First-principles data

Calculations on the reaction Zr* + 4 F* + 3 Hdmae(g) → Zr vacancy + ZrF(dmae)3(g) + 3 HF(g) (dmae = 2-dimethylaminoethoxide) at a top Zr atom (originally bonded to 6 F; already out on the surface, 6.4 Å from its lattice site) on fluorinated ($\bar{1}$11)-oriented slab of monoclinic ZrO$_2$ with 18.0 × 10¹⁴ fluorine atoms per cm² (for a reconstructed variant of the surface, lateral cell area 1.33 nm²) with HSE06-D3(BJ)//r²SCAN+rVV10 (remark: r2SCAN+rVV10 missed its lab check on which materials etch; the surface has many rebuilt forms, and lower ones may exist; the surface is metastable, as it has a lower form) yield an overall reaction energy per atom removed of 2.64 eV.
Calculations on the reaction TaI5(g) + 3/2 [AlI3]2(g) + 7 H2(g) → Al3Ta(s) + 14 HI(g) with CCSD(T) with measured sublimation enthalpies and rev-vdW-DF2's formation energy of the solid yield a reaction enthalpy ΔH at T = 298 K of 11.86 eV.
Calculations on C on N's site next to Si on B's site in BN [F-43m] (charge +1, spin 1/2, about C3v symmetry, nucleus: Si with 3 N at 1.69 Å and 1 C at 1.74 Å, part of the defect, 1.74 Å from the atom with the most spin) with HSE06 (remark: probably depends on the cell's size; the isotropic part lacks core polarization) yield a ²⁹Si Fermi contact term of -70.4 MHz and a ²⁹Si dipolar hyperfine coupling T (A∥ = a$_{iso}$ + 2T) of -18.2 MHz.
With PBEsol on rescaled r²SCAN geometries, we obtain for the Cu–Cu solute pair (both atoms on Al lattice sites) in cubic aluminum (Al) [Fm$\bar{3}$m] (supercell size: 108 sites) (remark: the same calculation in r2SCAN missed its lab check on indium's pairs in Cu and Ag; may not be converged with the k-mesh) a binding energy of the lowest-energy configuration found (positive = attractive) of 0.048 eV.
Calculations on the gas-phase ligand exchange Ni(tmeda)Cl2 + Al(CH3)3 → Ni(tmeda)(CH3)Cl + Al(CH3)2Cl (tmeda: tetramethylethylenediamine) with r²SCAN-D4//ωB97X-D3(BJ) (remark: not checked against measurements; a ground state's spin is unsure) yield a Δ$_r$H(298 K) of 23.4 kJ mol⁻¹.
Calculations on a C atom (bonded to 3 H and O; one of 3 alike) of intact adsorbed Si(nPr)(OMe)3 on hydroxylated monoclinic HfO$_2$($\bar{1}$11) surface (2.3 terminal OH/nm², 2.3 bridging OH/nm²) (adsorbed at an areal density of 0.76/nm²) with r²SCAN ΔSCF on r²SCAN+rVV10 geometries (remark: not checked against measurements) yield a core-level C 1s binding-energy shift (relative to C bonded to 3 H and O in gaseous Si(nPr)(OMe)3, a mean over 3 such atoms) of -0.88 eV, an initial-state part of the C 1s shift (relative to C bonded to 3 H and O in gaseous Si(nPr)(OMe)3, a mean over 3 such atoms) of 0.36 eV and a final-state (screening) part of the C 1s shift (relative to C bonded to 3 H and O in gaseous Si(nPr)(OMe)3, a mean over 3 such atoms) of -1.24 eV.
Calculations on gaseous TiI3 (name: titanium triiodide) with binary-encounter-Bethe (BEB) theory on G0W0 levels//ωB97X-D3(BJ) (remark: not checked against measurements) yield a maximum of the total ionization cross section σ$_{ion}$(E) for electron collisions of 20.0 Å² and an electron energy at the ionization cross section maximum of 56 eV.
Calculations on gaseous ZnEt(NEtMe) (name: ethyl(ethylmethylamido)zinc) with G0W0@ωB97X-D3(BJ)//ωB97X-D3(BJ) (remark: not checked against measurements) yield a negative of the energy of occupied level 14 relative to vacuum, counted from the highest, degenerate levels grouped of 15.6 eV, a negative of the energy of occupied level 15 relative to vacuum, counted from the highest, degenerate levels grouped of 16.5 eV, a negative of the energy of occupied level 16 relative to vacuum, counted from the highest, degenerate levels grouped of 16.5 eV, a negative of the energy of occupied level 17 relative to vacuum, counted from the highest, degenerate levels grouped of 19.3 eV, a negative of the energy of occupied level 18 relative to vacuum, counted from the highest, degenerate levels grouped of 19.9 eV and a negative of the energy of occupied level 19 relative to vacuum, counted from the highest, degenerate levels grouped of 21.2 eV.
With DD-PBE0 on HSE06 geometries, we obtain for Al on Si's site next to F on O's site in ZrSiO4 [I41/amd] (charge -1, spin 1/2, about Cs symmetry, nucleus: Si with 4 O at 1.61 to 1.63 Å, 3.67 Å from the atom with the most spin, mean of 2 alike) (remark: the isotropic part lacks core polarization) a ²⁹Si Fermi contact term of -0.11 MHz and a ²⁹Si dipolar hyperfine coupling T (A∥ = a$_{iso}$ + 2T) of -0.58 MHz.
With LAK on r²SCAN geometries, we obtain for an In atom (bonded to 4 O; 3.56 Å from the defect) at an O vacancy holding one H (charge +1; as H on metal; the missing O was bonded to 4 In; nearest metals In at 1.9 Å, In at 2.4 Å, In at 2.4 Å, In at 2.8 Å and Zn at 3.5 Å) in amorphous InZnO_x (In/Zn = 2/1) (remark: such values missed their lab check, which had only other elements; a learned potential made the glass) a quadrupole coupling constant C_Q of ¹¹⁵In of 364 MHz.
Calculations on the point defect Re$_{\mathrm{Si}}$ in zinc blende SiGe (an ordered alloy, charge 0, spin 1/2, about D2d symmetry, nucleus: Ge with 4 Si at 2.40 Å, 6.05 Å from the atom with the most spin, mean of 4 alike) with HSE06 yield a N↑ − N↓ in the atom's Voronoi cell of -0.003 electrons and a net p-electron spin within the atom's projector augmented-wave sphere of -0.002 electrons.
Calculations on Ti on La's site in hexagonal La2O3 [P-3m1] (charge 0, spin 1/2, about Cs symmetry, nucleus: O with 5 La at 2.45 to 2.80 Å, 3.35 Å from the atom with the most spin) with r²SCAN on HSE06 geometries (remark: in a test radical the isotropic part was over 25% off the all-electron value) yield an isotropic ¹⁷O HFCC of -1.70 MHz and an A$_{dip}$(¹⁷O) (A∥ = A$_{iso}$ + 2A_dip) of -0.25 MHz.
With r2SCAN, we obtain for Mg on Al's site next to Sr on La's site in rhombohedral LaAlO3 [R-3c] (in its lowest form at each charge) (remark: rough, as the host's stress is far from linear; the pair may not be bound; not checked against measurements) a lowest principal value of the force dipole tensor at defect charge q = -2, Fermi level at the top of the valence band (positive when it dilates the crystal) of 8.8 eV, a middle of the three eigenvalues of the elastic dipole P, charge state q = -2, Fermi level pinned at the VBM, P > 0 for expansion of 10.0 eV and a largest elastic dipole eigenvalue at charge -2, Fermi energy at the valence-band maximum (positive if the lattice expands) of 10.8 eV.
Calculations on gaseous Cu(hfac) (name: (hexafluoroacetylacetonato)copper) with G0W0@ωB97X-D3(BJ)//ωB97X-D3(BJ) (remark: not checked against measurements) yield a negative of the energy of occupied level 7 relative to vacuum, counted from the highest, degenerate levels grouped of 12.4 eV, a negative of the energy of occupied level 8 relative to vacuum, counted from the highest, degenerate levels grouped of 14.2 eV, a negative of the energy of occupied level 9 relative to vacuum, counted from the highest, degenerate levels grouped of 14.7 eV, a negative of the energy of occupied level 10 relative to vacuum, counted from the highest, degenerate levels grouped of 15.1 eV, a negative of the energy of occupied level 11 relative to vacuum, counted from the highest, degenerate levels grouped of 15.4 eV and a negative of the energy of occupied level 12 relative to vacuum, counted from the highest, degenerate levels grouped of 15.9 eV.
With PBEsol on HSE06 geometries, we obtain for N$_{\mathrm{O}}$–Si$_{\mathrm{Al}}$ in alpha-aluminum oxide (charge -1, spin 1/2, about C1 symmetry, nucleus: Si with 1 N at 1.68 Å and 2 O at 1.76 to 1.77 Å, part of the defect and with the most spin) (remark: this charge is never the stable one) a N↑ − N↓ in the atom's Voronoi cell of 0.473 electrons.
With r²SCAN ΔSCF on r²SCAN+rVV10 geometries, we obtain for a surface O atom (bonded to H and Sn, and to Ga of the adsorbate; donating an H bond to O; 0.1 Å above the adsorbate-free surface's top heavy atom) beside the adsorbed product of the step O-GaMe2* + H2O → O-GaMe(OH)* + CH4 (earlier: GaMe3 binds at O-H and loses Me as CH4) on rutile SnO$_2$(110) hydroxylated to 4.7 terminal OH and 4.7 bridging OH per nm² (adsorbed at an areal density of 0.78/nm²) (remark: its lab check passed, but had no case like this; the product may have lower forms) an O 1s BE (vs. E$_{vac}$ of the adsorbate-free surface, one-point calibration to experiment) of 537.50 eV, an E$_B$(O 1s) − E$_B$(substrate O 1s) of 1.50 eV, an initial-state part of BE(O 1s) − BE(substrate O 1s) of 0.50 eV and a final-state component of the O 1s CLS (referenced to the substrate line) of 1.00 eV.
Calculations on the band of the antisymmetric Ru-C stretch of C bonded to O and Ru (one mode per cell) at the reacting site before the step O-Ru(C5H5)(CO)2* + H2O → O-Ru(OH)(CO)2* + CpH (earlier: RuCpEt(CO)2 binds at O-H and loses Et as C2H6) on α-cristobalite SiO$_2$(101) with a single-silanol density of 4.9 nm⁻² (computational cell 1.6 nm² in area) with r²SCAN+rVV10 (remark: not checked against measurements) yield an IR intensity per cell from the dynamic dipole normal to the surface of 2.0 km/mol.
With HSE06, we obtain for an O vacancy near the interface of Hf$_{0.5}$Zr$_{0.5}$O$_2$/SiO$_2$ on the (001) surface of Si (bottom Si(001)/a-SiO$_2$ interface #4, 2.2 Å into the a-SiO$_2$, site bonded to 2 Si) (remark: one site in one model; one charge is only metastable; a nearby site is lower; a lower state of another sort isn't counted; this method missed its lab check) a (+2/+1) charge transition level above the Si VBM of -0.69 eV, a trap level depth E$_c$ − E$_t$ for the +2/+1 transition, relative to E$_c$ of silicon of 1.81 eV, a (+2/+1) charge transition level above the VBM of amorphous Hf$_{0.5}$Zr$_{0.5}$O$_2$ of 2.60 eV, a conduction band minimum of amorphous Hf$_{0.5}$Zr$_{0.5}$O$_2$ minus the (+2/+1) charge transition level of 2.71 eV, a (+2/+1) charge transition level above the VBM of amorphous SiO$_2$ of 3.12 eV and a conduction band minimum of amorphous SiO$_2$ minus the (+2/+1) charge transition level of 4.35 eV.
With transition-state theory with Eckart tunneling on PW6B95-D3(BJ)//ωB97X-D3(BJ), we obtain for the gas-phase reaction Si(CH3)2(N(CH3)2)2 + SiCl(OSiH3)3 → SiCl(CH3)2(N(CH3)2) + Si(OSiH3)3(N(CH3)2) (second reactant: a molecular model of a chloride; surface modeled: silica) (remark: not checked against measurements; part of the path wasn't followed, so the barrier may be higher) a log₁₀[k$_∞$(100 °C)/(cm³ molec⁻¹ s⁻¹)] of -29.9, a log₁₀[k$_∞$(200 °C)/(cm³ molec⁻¹ s⁻¹)] of -27.3, a log₁₀[k$_∞$(300 °C)/(cm³ molec⁻¹ s⁻¹)] of -25.6 and a log₁₀[k$_∞$(400 °C)/(cm³ molec⁻¹ s⁻¹)] of -24.3.
Calculations on gaseous MnCp(CO)2(CNMe) (name: dicarbonyl(cyclopentadienyl)(methyl isocyanide)manganese) with ωB97X-D3(BJ) yield a shortest Mn–C bond length (central atom to ligand) of 1.789 Å, a maximum centre-to-ligand Mn–C distance of 2.146 Å, a smallest C–Mn–C bond angle of 92 °, a maximum bond angle θ(C-Mn-C) of 93 °, a ∠(C–Mn–Cp)_min of 123 ° and a maximum C–Mn–Cp angle of 124 °.
Calculations on an O atom (bonded to 2 In and 1 Ga; 1.99 Å from the defect) at interstitial H (charge -1; as a hydroxyl; nearest metals Ga at 2.3 Å, In at 2.6 Å, In at 2.8 Å, Ga at 3.0 Å and In at 3.3 Å) in amorphous InGaO_x (In/Ga = 3/1) with LAK on r²SCAN geometries (remark: such values missed their lab check; a learned potential made the glass; the structure isn't a minimum in HSE06; it may ionize in a larger cell; metals trap two of the electrons, and in HSE06 such forms are almost never as stable as charge +1; includes a lasting rearrangement of the glass) yield a ¹⁷O C_Q of 5.24 MHz.
Calculations on Ni(EtCp) adsorbed on Al-terminated Ni2Al3(10-11) with rev-vdW-DF2 yield a nearest surface Al distance from adsorbate Ni of 2.38 Å, a longest carbon-carbon bond length in the adsorbate of 1.53 Å and a longest intra-adsorbate Ni-C bond length of 2.16 Å.
With HSE06-D3(BJ) on r²SCAN+rVV10 geometries, we obtain for one S atom on free-standing h-BN monolayer with a V$_4$ pore (one N plus three neighbours removed) whose 6 rim atoms each bond one H (at its deepest site) a calculated Γ-point band gap (74-atom sheet supercell) of 4.55 eV.
With HSE06, we obtain for V$_{\mathrm{Se}}$–H$_{\mathrm{i}}$ in 2H-tungsten diselenide [P6$_3$/mmc] (2H polytype, at the measured lattice, charge 0, Cs symmetry, local vibrational mode: the 2nd highest of 3, an asymmetric W-H-W stretch) a harmonic wavenumber ν̃ of 1200 cm^-1.